Simulation summary

Calculations on a Cl atom (in Cl3Si; bonded to Si, and to Hf of the surface; Cl-Si 2.15 Å, Cl-surface Hf 2.93 Å) of the adsorbed product of the step SiCl3* → SiCl2* + Cl* (earlier: Si2Cl6 dissociates at its bond to SiCl3; SiCl3 = trichlorosilyl) on clean monoclinic HfO₂(-111) surface (0.76 nm⁻² coverage) with PBEsol ΔSCF on r2SCAN+rVV10 geometries (remark: its lab check passed, but had no case like this; the product may have lower forms) yield a core-level Cl 2p3/2 binding energy (from the vacuum level of the adsorbate-free surface, calibrated to one measured line) of 204.23 eV.
With DFT-LDA, we obtain for Sn-doped polar orthorhombic ZrO₂ (Pca2₁) with Sn on 6.25% of cation sites ((001) thin film under +2% biaxial strain, one quasirandom Zr₃₀Sn₂O₆₄ supercell) (remark: not checked against measurements) a mean static permittivity (at fixed strain) of 26.6, a static permittivity normal to the film (at fixed strain) of 28.2, a mean optical permittivity of 5.47, a static permittivity along the long axis a (at fixed strain) of 21.7, a static permittivity along b (at fixed strain) of 29.8 and a static permittivity along the polar axis c (at fixed strain) of 28.2.
Calculations on interstitial H near the Al₂O₃/Al₀.₂₅Ga₀.₇₅N(0001) interface (interface 2: amorphous Al₂O₃ on the (000-1) N-terminated face of Al₀.₂₅Ga₀.₇₅N, site 2.1 Å into the Al₂O₃, bonded to 1 O at q = +1, to 2 Al at q = -1) with HSE06 hybrid DFT (remark: one site in one model; one charge is only metastable; this method missed its lab check; includes rebonding) yield a mass-weighted displacement ΔQ between the charge states (+1/0) of 4.0 amu^½ Å.
Calculations on magnesium-doped wurtzite BeO (41.7% of cation sites) (zero pressure, single Be₂₈Mg₂₀O₄₈ SQS realization, uniform (no nucleation or domain walls) switching through the layered hexagonal structure) with r2SCAN+rVV10 (remark: not checked against measurements) yield a switching barrier of 165.3 meV per formula unit and an energy of the reversed state relative to the start, with the dopants left in place of 2.3 meV per formula unit.
With HSE06 hybrid DFT, we obtain for a Sb_Ge-Al_Ge pair in α-germanium (exp. lattice, q = 0, C3v) a mean distance from Al to 3 Ge neighbours (for the defect's Al, 64-site cell, one k-point) of 2.423 Å.
Calculations on an isolated Bi atom on pristine Pnma-NiSi(010) (b < a, c) with transition-state theory on r2SCAN+rVV10 (remark: this method missed its lab check on barriers; the thin slab distorts; the surface is metastable, as it has a lower form) yield a rate per path of hopping in the second easiest direction (25 °C) of 6.9 s⁻¹, a rate per path of hopping in the second easiest direction (100 °C) of 1300 s⁻¹, a rate per path of hopping in the second easiest direction (250 °C) of 520000 s⁻¹ and a rate per path of hopping in the second easiest direction (400 °C) of 1.4e+07 s⁻¹.
With r2SCAN meta-GGA, we obtain for an O atom (bonded to 1 In and 2 Ga at 1.86 to 2.15 Å) in a-InGaO (In:Ga = 1:5) (defect-free, melt-quenched sample 7) (remark: such values missed their lab check; a learned potential made the glass) a quadrupole coupling C_Q of ¹⁷O of 6.19 MHz and a field-gradient asymmetry η of 0.36.
Calculations on an In atom (bonded to 6 O at 2.09 to 2.27 Å) in a-InGaO (In:Ga = 2:1) (defect-free, melt-quenched sample 4) with HSE06 on r2SCAN geometries (remark: such values missed their lab check, which had only other elements; a learned potential made the glass) yield a quadrupole coupling C_Q of ¹¹⁵In of 225 MHz.
With transition-state theory with Eckart tunneling on ωB97M-V//ωB97X-D3(BJ), we obtain for the gas-phase protolysis Hf(CH3O)Cl3 + CH3OH → Hf(CH3O)2Cl2 + HCl (remark: this method missed its lab check on rates) a log10 of the rate constant in cm³ molecule⁻¹ s⁻¹ (100 °C, high-pressure limit) of -15.2, a log10 of the rate constant in cm³ molecule⁻¹ s⁻¹ (200 °C, high-pressure limit) of -14.9, a log10 of the rate constant in cm³ molecule⁻¹ s⁻¹ (300 °C, high-pressure limit) of -14.8 and a log10 of the rate constant in cm³ molecule⁻¹ s⁻¹ (400 °C, high-pressure limit) of -14.6.
Calculations on the reaction In(CH3)2* → InCH3* + CH3* (decomposition of an adsorbed fragment; the group's CH3 moves to a surface Ga atom that is three or more bonds from its site, and its In atom bonds to a surface As atom that is two bonds from its site) at two bonded surface atoms (Ga-CH3 and As-In(CH3)2) on otherwise adsorbate-free GaAs(110) surface (1.35 nm² supercell) with ωB97M-V//r2SCAN+rVV10 (remark: r2SCAN+rVV10 missed its lab check on barriers; the saddle covers only part of the step; the surface rearranged as it relaxed) yield an activation barrier (largest rise from a minimum to a saddle) of 0.38 eV.
Calculations on initially bare α-quartz SiO2(0001), closed by siloxane bridges, after replacing 3.5 O per nm² by S (1.44 nm² cell) with r2SCAN+rVV10 yield a mean Bader charge before the modification (lifted surface Si bonded to 2 S of the added atoms) of 3.35 e, a mean Bader charge after the modification (lifted surface Si bonded to 2 S of the added atoms) of 3.09 e, a mean length of the intact back bonds to O before the modification (lifted surface Si bonded to 2 S of the added atoms) of 1.607 Å and a mean length of the intact back bonds to O after the modification (lifted surface Si bonded to 2 S of the added atoms) of 1.624 Å.
With ωB97M-V/SMD//B3LYP-D4 with no outer waters, we obtain for aqueous [Hf(C2H3NO2)(OH)4]²⁻ (distorted octahedral, singlet, ligand bound by 1 O on N and 1 carbonyl O; ligand, in any protonation state: acetohydroxamate) a HOMO energy of -7.904 eV, a LUMO energy (may be a diffuse state) of 0.913 eV, a continuum solvation energy of -870.3 kJ/mol and a dipole moment (about the center of mass) of 6.49 D.
Calculations on a Ga atom (bonded to 4 O at 1.83 to 1.87 Å) (the higher in coupling of 2 such) in a-GaZnO (Ga:Zn = 2:1) (defect-free, melt-quenched sample 5) with HSE06 on r2SCAN geometries (remark: such values missed their lab check; a learned potential made the glass) yield a quadrupole coupling C_Q of ⁷¹Ga of 14.6 MHz.
Calculations on an Ni atom dissolved interstitially in amorphous Ta₃N₅ (charge state 0, averaged over cells) with r2SCAN meta-GGA (remark: not checked against measurements; a learned potential made the glass; charge or spin leaves the guest in some cells; an electronic state is unsure) yield a barrier to migrate 10 Å from its lowest site of 1.56 eV.
With rev-vdW-DF2, we obtain for an ordered monolayer of the thiol C18H38S (R-SH → RS* + ½ H2, R = octadecyl) on pristine (100) face of TiC (areal density 5.36 nm⁻², 1-molecule supercell) (remark: this kind of calculation missed its lab check) a monolayer thickness (from the uncoated surface's top atom to the molecules', not counting H) of 22.9 Å.
With LAK on r2SCAN geometries, we obtain for an O atom (bonded to 3 Ga; 3.85 Å from the defect) at an O vacancy holding two H (charge +2; as one H on metal and a hydroxyl; the missing O was bonded to 3 Ga; nearest metals Ga at 1.9 Å, Ga at 2.3 Å, Ga at 2.5 Å, Ga at 2.7 Å and Ga at 2.9 Å) in amorphous Ga₂O₃ (remark: such values missed their lab check; a learned potential made the glass) a quadrupole coupling C_Q of ¹⁷O of 3.36 MHz.
Calculations on the aqueous cleavage of the Ti-O bond of Ti(OH)3-OSi(OH)3 (a cluster model of a silicate of Ti) by HCl (3 further explicit waters, etchant at 1 mol/L, its parts already together, a path on which the metal first binds the new group) with ωB97M-V/SMD//B3LYP-D4 (remark: this method missed its lab check; the metal has fewer neighbors than in many solids, so may react far more easily than its film; the metal may hold too few waters; ωB97M-V's barriers on metals are below measured ones; forms with a further bridge, which can be much lower, were left out) yield a gas-phase electronic part of the Gibbs energy barrier at 25 °C of 31.2 kJ/mol, a continuum solvation part of the Gibbs energy barrier at 25 °C of 21.6 kJ/mol, a zero-point part of the Gibbs energy barrier at 25 °C of -10.0 kJ/mol, a thermal enthalpy part of the Gibbs energy barrier at 25 °C of -0.1 kJ/mol and an entropic (-TΔS) part of the Gibbs energy barrier at 25 °C of -1.1 kJ/mol.
With RPBE//rev-vdW-DF2, we obtain for Cl loss from SiCl₄* to give SiCl₃* and Cl* on the Si-terminated (112) facet of tetragonal-phase WSi₂ already carrying 6.4 Br adatoms per nm² (supercell area of 1.24 nm²) (remark: the layer has a lower arrangement that the search missed; the surface itself rearranges; counts from the reactant's rearranged layer; the top may be too high, as its layer is in a higher form than the reactant's; the clean surface's value is doubtful; it binds differently on the clean surface) an energy of the transition state less that on the clean surface, both relative to the gas of 2.57 eV.
Calculations on F on C's site next to Ti on Si's site in 4H-SiC (P63mc) (4H polytype, charge 0, spin 1/2, on the hexagonal site of Si and the quasi-cubic site of C, about Cs symmetry, nucleus: Si with 3 C at 1.86 to 1.93 Å, 2.88 Å from the atom with the most spin, mean of 2 alike) with DD-PBE0 on HSE06 geometries (remark: the isotropic part lacks core polarization) yield an isotropic ²⁹Si hyperfine coupling a of -70.0 MHz and an axial ²⁹Si hyperfine coupling b (A∥ = a + 2b) of -12.2 MHz.
With HSE06 hybrid DFT, we obtain for a P_Si-P_Si pair in sinoite (disilicon dinitride oxide) (lowest-energy configuration for each charge state) (remark: not checked against measurements) a relaxation volume (charge -2, Fermi level at the valence band top) of 11.1 Å³, a relaxation volume (charge -2, Fermi level at the conduction band bottom) of -7.5 Å³, a slope of the formation energy with tensile biaxial strain in the (001) plane (charge -2, Fermi level at the valence band top) of -179 meV/% and a slope of the formation energy with tensile strain under uniaxial stress along [100] (charge -2, Fermi level at the valence band top) of -31 meV/%.
With PBEsol on r2SCAN geometries, we obtain for the Pd_N defect in vanadium nitride (P-6m2, hexagonal) (remark: not checked against measurements) a solution energy (against bulk Pd and N2) of 10.00 eV.
Calculations on an In atom (bonded to 5 O; to 6 O without the defect; 2.54 Å from the defect) at an O vacancy (charge +2; the missing O was bonded to 1 In and 3 Zn; nearest metals Zn at 1.9 Å, Zn at 2.1 Å, In at 2.5 Å, Zn at 2.6 Å and Zn at 3.1 Å) in amorphous In-Ga-Zn-O (In:Ga:Zn = 2:1:3) with HSE06 on r2SCAN geometries (remark: such values missed their lab check, which had only other elements; a learned potential made the glass) yield a quadrupole coupling C_Q of ¹¹⁵In of -94 MHz.
Calculations on a Pt_Si-Bi_Si pair in c-silicon (charge 0, spin 1/2, about Cs symmetry, nucleus: Si with 4 Si at 2.34 to 2.36 Å, 3.61 Å from the atom with the most spin, mean of 2 alike) with HSE06 hybrid DFT (remark: the ground state is unsure; the isotropic part lacks core polarization) yield a principal ²⁹Si hyperfine value (smallest in size) of -12.9 MHz, a principal ²⁹Si hyperfine value (middle in size) of -13.5 MHz and a principal ²⁹Si hyperfine value (largest in size) of -20.7 MHz.
With RPBE//r2SCAN+rVV10, we obtain for the reaction Mg* + 2 Cl* + CH3COOH(g) → Mg vacancy + MgCl(CH3COO)(g) + HCl(g) at a top Mg atom (originally bonded to 5 Cl) on MgCl₂(10-14) surface (1.56 nm² supercell) (remark: r2SCAN+rVV10 missed its lab check on which materials etch) an overall reaction energy per atom removed of 1.81 eV.
Calculations on H at an interstitial site in amorphous In-Sn oxide (In:Sn = 5:1 at. ratio) (mean of the samples) with HSE06 hybrid DFT (remark: a learned potential made the glass; not checked against measurements; the RPA puts such levels lower in energy) yield a transition level below conduction band (+1/-1, between each charge's most stable site, counting only the hydride at -1) of -1.47 eV.
Calculations on Hf-site Zn near the a-HfO₂/a-InGa₃Zn₂O₈ interface (6-coordinated site (all O) in amorphous HfO₂, 0.9 Å away from interface 2) with HSE06 hybrid DFT (remark: one site in one model; a metastable level; includes a wider rearrangement of the stack; involves a charge at which the stack's own anions bond to each other; not converged with the cell's size; this method missed its lab check; includes rebonding) yield a vertical level above valence band of amorphous InGa3Zn2O8 (charge +1 to +2) of 0.03 eV, a relaxation energy after the vertical transition (charge +1 to +2) of 1.07 eV and a mass-weighted displacement ΔQ between the charge states (+2/+1) of 13.5 amu^½ Å.
Calculations on a Cl atom (bonded to Al of the surface) of reacted SiHCl3 (split into Cl2HSi (on Al and N) and Cl (on Al)) on bare, unpassivated (10-10) AlN (1.08 nm⁻² coverage) with r2SCAN+rVV10 (remark: other products may be lower) yield a bond length Cl-Al (to the surface) of 2.16 Å and a height above the adsorbate-free surface's top heavy atom of 2.1 Å.
With r2SCAN meta-GGA, we obtain for an O atom (bonded to 1 In and 2 Ga at 1.83 to 2.21 Å) in amorphous In-Ga-Zn oxide (In:Ga:Zn = 1:2:1) (defect-free, quenched sample 5) (remark: such values missed their lab check; a learned potential made the glass) a quadrupole coupling C_Q of ¹⁷O of 4.48 MHz and a field-gradient asymmetry η of 0.31.
Calculations on a random atom in amorphous In-Ga-Zn-O (In:Ga:Zn = 5:1:3) (free of defects) with r2SCAN ΔSCF (remark: not checked against measurements; a learned potential made the glass) yield a core-level O 1s binding-energy shift (relative to its element's mean in the defect-free film, highest of 48 sites) of 0.82 eV, a scatter (1σ) of the core-level O 1s binding-energy shift (over 48 sites) of 0.35 eV, a core-level O 1s binding-energy shift (relative to its element's mean in the defect-free film, mean over the 6 sites where it's bonded to 2 In and 1 Ga) of 0.13 eV, a core-level O 1s binding-energy shift (relative to its element's mean in the defect-free film, mean over the 5 sites where it's bonded to 2 In and 1 Zn) of -0.50 eV and a core-level O 1s binding-energy shift (relative to its element's mean in the defect-free film, mean over the 10 sites where it's bonded to 2 In and 2 Zn) of 0.03 eV.
With TASK, we obtain for O-site C with added H close to the a-Al₂O₃/a-InGaZnO₄ interface (in the amorphous InGaZnO₄, 6.3 Å away from interface 2) (remark: one site in one model; one charge is only metastable; the glass itself may hold the carrier; the passivant doesn't stay bonded at the defect; the defect moves or rebonds away from this site; includes a wider rearrangement of the stack; an unsure charge correction; its depth differs with its charge; the same calculation in HSE06 missed its lab check) a transition level above valence band of amorphous InGaZnO4 (+7/+5) of 3.23 eV.
Calculations on the band of the symmetric N-C stretch of CH3 bonded to N (one mode per cell) at the reacting site after the step SiMe3* → SiMe2* + Me* (earlier: SiMe3(NMe2) dissociates at its bond to NMe2) on Ru(0001) (clean) (1.0 nm² surface cell) with rev-vdW-DF2 (remark: such values missed their lab check in r2SCAN+rVV10; the product may have lower forms) yield a harmonic wavenumber of 901 cm-1.
With DLPNO-CCSD(T)/CBS//B3LYP-D4 plus ωB97M-V/SMD solvation, we obtain for the cleavage of the Si–Si bond in the Si cluster model SiF₃-SiH₂OH by aqueous F⁻ (microsolvated by 3 extra waters, 1 mol/L etchant, associative route) (remark: this method missed its lab check) a Gibbs energy of the product complex relative to the separated reactants (25 °C) of -153.2 kJ/mol.